[PBE0] CdBeZn2O4 (I-42m): volume = 11.1 Å³ per atom
[OFR2] IrRu2V3 (C2/m, monoclinic): formation energy = -0.29 eV per atom
[SevenNet-l3i5 (machine-learned potential)] NbVW (I4mm): volume = 15.8 Å³ per atom
[MACE-MPA-0 (machine-learned potential)] CaNiCuSi2 (I-4m2): volume = 15.9 Å³ per atom